First-principles data

DFT (PBEsol) run on RbNbO3 with the perovskite structure, stress-free, space group Amm2, pseudocubic axes a ≤ b ≤ c (remark: not checked against measurements; the perovskite cell is probably only metastable; one mode may be slightly unstable) finished: mean Nb polar displacement ⟨ua⟩ = 0.000 Å, average polar displacement of Nb along b = 0.164 Å, c component of the average Nb polar displacement = 0.164 Å